Computed values

- beta-NaFeO2-type ZnGeN₂, (100) face, 13.8 Å film: DFT-PBEsol electron affinity χ 4.55 eV